Simulation summary

According to DFT (PBE), La2Ni5B4 (C2/m) has a formation energy from the elements of -0.47 eV atom⁻¹.
At the r2SCAN+U level, MnCa$_{2}$TeO$_{6}$ (Fm$\bar{3}$m) shows a formation energy from the elements of -2.29 eV atom⁻¹.
According to DFT (PBE), MnSb$_{2}$Te$_{4}$ (R$\bar{3}$m) has a formation energy from the elements of -0.11 eV atom⁻¹.
According to r2SCAN meta-GGA, spinel MnFe2O4 (Fd-3m) has a formation energy from the elements of -1.79 eV atom⁻¹. Experiment gives MnFe2O4 (Fd-3m) a formation enthalpy of -292.8 kcal/mol, or -1.814 eV/atom (spinel, 298 K, galvanic cell EMF).